DFT results

According to r2SCAN meta-GGA, Ge2CSi3N8 (#6) (remark: doubtful: the cell and its end members may not have kept one structure) has a formation energy referenced to the Pm phases of Ge3Si3N8 and C3Si3N8 of -3.226 meV per atom.